Simulation summary

Calculations on Au$_3$Mg$_2$Sr in Cmcm, #63 with r2SCAN yield an absorption of a small sphere in water (400 to 700 nm) of 26 μm²/μm³ and an absorption of a small sphere in water (700 to 1350 nm) of 4.6 μm²/μm³.
With r2SCAN+U, we obtain for AlFe$_2$YSr$_2$O$_7$ in Ima2, #46 a mean electron mass of 0.71 electron masses.
With r2SCAN, we obtain for ZrAg$_2$F$_6$ in P2$_1$/c, #14 a calculated band gap of 2.96 eV.
With r2SCAN+SOC, we obtain for Mn$_3$ScB$_2$ in P6/mmm, #191 a magnetic anisotropy constant of -1.09 MJ/m³, a magnetic anisotropy energy of -0.15 meV per magnetic atom and a spin magnetisation of 1.05 T.
Calculations on Tb$_{10}$B$_2$Br$_{15}$ in P$\bar{1}$, #2 with r2SCAN+rVV10 yield an interband ε2 (0.5 eV) of 6.5, an interband ε2 (0.75 eV) of 12, an interband ε2 (1 eV) of 4.3, an interband ε2 (1.25 eV) of 4.6, an interband ε2 (1.5 eV) of 3.5 and an interband ε2 (2 eV) of 4.2.
With r2SCAN+rVV10, we obtain for AgLuCsSe$_3$ in Cmcm, #63 a volume of 28.7 Å³ per atom.
Calculations on CrMgCsF$_6$ in P312, #149 with r2SCAN+U shifted to the HSE06 gap yield a refractive index at 589 nm (across c) of 1.44 and a refractive index at 589 nm (along c) of 1.43.
With r2SCAN, we obtain for La$_5$Sr in P4/mmm, #123 a plasma frequency of 2.10 eV, a rms Fermi velocity of 2.97 ×10⁵ m/s, a resistivity times mean free path of 34.6 ×10⁻¹⁶ Ω m², a lowest plasma frequency of 0.76 eV, a highest plasma frequency of 2.52 eV and a resistivity times mean free path along best axis of 24.3 ×10⁻¹⁶ Ω m².
Calculations on Pd4AuIn in C2/m with r2SCAN yield a shear modulus of 45.1 GPa, a Young's modulus of 124 GPa, a Poisson ratio of 0.37, a density of 12.7 g/cm³, a hydrostatic bulk modulus of 163 GPa and a universal anisotropy index of 1.1.
With r2SCAN+U+rVV10, we obtain for MnCuNaCl$_5$ in C2/c, #15 a field gradient Vzz (Na) of 0.90 ×10²¹ V/m², a field gradient's asymmetry (Na) of 0.29, a quadrupole coupling size (Na) of 2.25 MHz, a highest NQR line (Na) of 1.14 MHz, a field gradient Vzz (Cu) of -12.9 ×10²¹ V/m² and a field gradient's asymmetry (Cu) of 0.08.
With r2SCAN, we obtain for AgZn3Ga3 in P63/m an interband ε2 (3 eV) of 6.5 and an interband ε2 (5 eV) of 1.6.
With r2SCAN, we obtain for ordered NiSb$_{1.5}$As$_{0.5}$ in Pm, #6 a permittivity at 633 nm (ε1) of 3.8 and a permittivity at 633 nm (ε2) of 36.
Calculations on Na(O2)F2 in P-1 with r2SCAN+rVV10 shifted to the HSE06 gap yield an onset of direct absorption at 10 per μm of 2.00 eV and an efficiency of an ideal solar cell 0.5 μm thick by direct absorption of 22.6 %.
With r2SCAN, we obtain for Ho$_4$LiGe$_4$ in Pnma, #62 a field gradient Vzz (Li) of -0.07 ×10²¹ V/m², a field gradient's asymmetry (Li) of 0.72, a quadrupole coupling size (Li) of 0.069 MHz and a highest NQR line (Li) of 0.038 MHz.
With r2SCAN+rVV10, we obtain for Bi$_2$CuBa in P4/nmm, #129 an electrons per atom (filled shells, Ba 5p) of 6.0, a band centre from the Fermi level (filled shells, Ba 5p) of -13.45 eV, an electrons per atom (filled shells, Cu 3d) of 9.8, a band centre from the Fermi level (filled shells, Cu 3d) of -2.88 eV, an electrons per atom (filled shells, Bi 6s) of 1.8 and a band centre from the Fermi level (filled shells, Bi 6s) of -10.59 eV.
Calculations on Au$_2$Cu$_3$ in Immm, #71 with r2SCAN yield a states at the Fermi level of 0.27 per eV per atom.
With r2SCAN+U, we obtain for CuTiTeO6 in C2/c a quadrupole coupling size (Ti) of 40.3 MHz, a highest NQR line (Ti) of 8.21 MHz, a field gradient Vzz (Te) of 5.62 ×10²¹ V/m² and a field gradient's asymmetry (Te) of 0.19.
With r2SCAN+U, we obtain for VTiLa$_2$O$_6$ in P2$_1$/c, #14 a largest spin moment within a sphere of 2.04 μB, a mean spin splitting in the top 1 eV of filled states of 0.009 eV, a mean spin splitting in the bottom 1 eV of empty states of 0.014 eV and a best other order less best altermagnet of 2.7 meV per magnetic atom.
With r2SCAN, we obtain for Ga$_4$Ir$_3$MgY$_2$ in P$\bar{4}$m2, #115 an energy of formation of -0.71 eV per atom.
Calculations on RhMgSrGe$_2$ in I$\bar{4}$m2, #119 with r2SCAN yield a resistivity times mean free path along worst axis of 16.3 ×10⁻¹⁶ Ω m².
Calculations on Sn$_4$Ag$_2$Pd in C2/m, #12 with r2SCAN (remark: metallic, and in good metals electrons carry most of the heat) yield a bulk over shear modulus of 2.97, a longitudinal sound speed of 3.56 km/s, a transverse sound speed of 1.72 km/s, a mean sound speed of 1.93 km/s, a Debye temperature of 204 K and a minimum lattice thermal conductivity of 0.49 W/(m K).
With r2SCAN, we obtain for AuCs$_4$Sb in C2/c, #15 a mean Bader basin volume (Cs) of 44.7 Å³, a mean Bader basin volume (Au) of 41.7 Å³ and a mean Bader basin volume (Sb) of 77.5 Å³.
With HSE06, we obtain for ordered SnI$_{0.5}$Cl$_{1.5}$ in C2/m, #12 a calculated least direct gap of 3.21 eV, a calculated band gap with spin-orbit coupling of 3.00 eV and a calculated least direct gap with spin-orbit coupling of 3.05 eV.
With r2SCAN, we obtain for LiCeNi4 in F-43m an energy of formation of -0.27 eV per atom.